DFT results

mBJ run on CsICl6 (R-3, no. 148) finished: orientationally averaged effective hole mass (harmonic average) = 2.788 mₑ, median ħω of optical transitions = 5.308 eV
WC run on beta-plumbic oxide (P42/mnm, no. 136), +2% biaxial strain in the (001) plane finished: total energy per atom referenced to zero strain = 5.167 meV atom⁻¹, mean biaxial stress (tension positive) = 2.937 GPa
r2SCAN-L run on AuMgCaSi2 (I-4m2, no. 119) finished: ΔHf = -0.45 eV/atom
TASK run on C9H6FNO3S (P-1, no. 2) finished: computed band gap = 3.87 eV
DFT-PBEsol run on VTaCuO6 (P-1, no. 2), P-1 order with 67% unlike pairs (remark: not the ground state) finished: ΔHf = -2.14 eV/atom
AM05 run on MnLaGe (Pmmn, no. 59), spins parallel finished: cell volume per atom = 20.5 Å³/atom
r2SCAN+rVV10 run on NiCoSi2 (Pmc21, no. 26), -1% biaxial strain in the (001) plane finished: density of electronic states g(E) within roughly 0.2 eV on either side of the Fermi level = 0.312 states/eV per atom
DFT-PBEsol run on GaIrTcTa (P42/mmc, no. 131) finished: ΔHf = -0.45 eV/atom
r2SCAN+D3(BJ) run on 2H-niobium(IV) sulfide, +1% uniaxial strain along [11-20] finished: c = 11.92 Å, density = 4.527 g/cm3, mean nearest-neighbour (NN) spacing = 2.468 Å, smallest first-neighbour distance of sulfur = 2.468 Å, d_max from S to its first coordination shell = 2.475 Å, mean strain normal to the load axis = -0.242 % [experiment: unstrained NbS2 (hexagonal, P63/mmc): density 4.41 g/cm³; unstrained NbS2 (hexagonal, two-layer, P63/mmc): a = 3.31, c = 11.89 Å]
HLE17 run on GaNaTe2 (P-4m2, no. 115) finished: median ħω of optical transitions = 4.792 eV
SCAN run on MnS (manganous sulfide) (P63mc, no. 186), on the lattice of MgS finished: largest on-site spin moment = 4.481 Bohr magnetons [experiment: unstrained MnS (wurtzite, P63mc): ordered moment 5 μB (for Mn)]
SevenNet-l3i5 (machine-learned potential) run on MnK2I6 (Fm-3m, no. 225) finished: cell volume per atom = 39.2 Å³/atom
hybrid DFT (HSE06) run on ZrSi3O8 (Cmmm, no. 65) finished: computed smallest direct gap = 4.788 eV
hybrid DFT (HSE06) run on Ba6Bi3N2 (I4/mmm) (remark: doubtful: it relaxed to a cell whose proportions differ from the given one's by over 8%) finished: density of electronic states g(E) within roughly 0.4 eV on either side of the Fermi level = 0.600 states/eV per atom
hybrid DFT (HSE06) run on Fe3N2 (R-3c, no. 167) finished: density of electronic states g(E) within roughly 0.2 eV on either side of the Fermi level = 0.586 states/eV per atom
hybrid DFT (HSE06) run on InNiLa2Mg (P4/mmm, no. 123) finished: density of electronic states g(E) within roughly 0.2 eV on either side of the Fermi level = 0.618 states/eV per atom
SevenNet-l3i5 (machine-learned potential) run on Zn4MgSe2Te3 (C2/m, no. 12), at 1.5 GPa finished: cell volume per atom = 22.5 Å³/atom
DFT (r2SCAN) run on Bi4Ca4O8IBr3 (Cm, no. 8) (remark: doubtful: the k-points may have missed a band edge, or a crossing of bands) finished: conduction-band effective mass = 0.65 mₑ
HISS run on Cu3Lu3SeS5 (P31m, no. 157) finished: computed smallest direct gap = 3.462 eV, orientationally averaged effective hole mass (harmonic average) = 0.465 mₑ
TM run on pyrochlore bismuth tin oxide (Fd-3m, no. 227) finished: computed smallest direct gap = 2.979 eV
DFT (r2SCAN) run on Pt5Mo (P-62m, no. 189) finished: unit cell dimension a = 4.814 Å, c = 4.574 Å, density = 19.38 g/cm3, mean nearest-neighbour (NN) spacing = 2.759 Å
DFT (r2SCAN) run on Mo4V3 (I4/mmm, no. 139), +1.5% biaxial strain in the (110) plane, other dimensions held finished: mean nearest-neighbour (NN) spacing = 2.671 Å, smallest first-neighbour distance of vanadium = 2.663 Å, d_max from V to its first coordination shell = 2.715 Å
DFT-PBEsol run on CoAg2Cu3Sn6 (P3m1) finished: cell volume per atom = 19.2 Å³/atom
DFT-PBEsol run on GaSb (gallium(III) antimonide) (P2/m, no. 10), on the lattice of GaBi finished: density of electronic states g(E) within roughly 0.2 eV on either side of the Fermi level = 0.493 states/eV per atom, mean carrier speed at the Fermi energy = 9.589 10⁵ m/s
WC run on TiZr2Ge (Cmcm, no. 63) (remark: doubtful: it includes the strain energy of another functional's geometry) finished: ΔHf = -0.41 eV/atom
DFT-PBEsol run on Cu2PtMn (P4/mmm, no. 123), at 10 GPa finished: cell volume per atom = 12.3 Å³/atom
SevenNet-l3i5 (machine-learned potential) run on YC (yttrium monocarbide) (Cmcm, no. 63) finished: ΔHf = -0.07 eV/atom
PET-OMAD-S+D3(BJ) (machine-learned potential) run on tetragonal CHN, at 1.5 GPa finished: lowest q = 0 optical phonon frequency ν_opt (minus sign if imaginary) = 249.5 cm⁻¹
PET-OMat-S (machine-learned potential) run on Li2GeTe3 (Imm2, no. 44) finished: incompressibility = 22 GPa
DFT (r2SCAN) run on NiPdCs2H6 (P-3m1, no. 164) finished: orientationally averaged effective hole mass (harmonic average) = 0.404 mₑ, Hill shear modulus = 11.66 GPa, polycrystalline Young's modulus (Hill) = 30.46 GPa, elastic stiffness coefficient c11 = 34.46 GPa, elastic stiffness coefficient c12 = 15.49 GPa
r2SCANh run on GaAl2Se3 (C2/m), on the lattice of GaAl2Te3 finished: computed band gap = 1.99 eV
revTPSS run on CuCo (Pm-3m, no. 221) finished: density of electronic states g(E) within roughly 0.2 eV on either side of the Fermi level = 0.906 states/eV per atom, mean carrier speed at the Fermi energy = 3.401 10⁵ m/s, spin polarisation in the vicinity of the Fermi level = -61.45 %, largest on-site spin moment = 1.565 Bohr magnetons